First-principles data

gaseous Pt(CO)2(PMe3)⁻ (doublet, anion of: dicarbonyl(trimethylphosphine)platinum) was studied in ωB97X-D3(BJ), where its Hirshfeld charge on the Pt atom equals -0.13 e, its Hirshfeld charge on each carbonyl ligand equals -0.39 e, its Hirshfeld charge on the trimethylphosphine ligand equals -0.09 e, its Hirshfeld spin population on the Pt atom equals 0.21, its Hirshfeld spin population on each carbonyl ligand equals 0.32 and its Hirshfeld spin population on the trimethylphosphine ligand equals 0.16.